DFT results

[DFT (PBEsol)] Cu (space group Fm-3m), foreign W atom on the (111) crystal face, unreconstructed vicinal (557), A-type steps, 12.4 Å terraces, W substituting for a mid-terrace surface Cu atom, one per 7.6 Å of step length (remark: converged only to about 0.04 eV): work-function shift Δφ with respect to the clean surface = 0.12 eV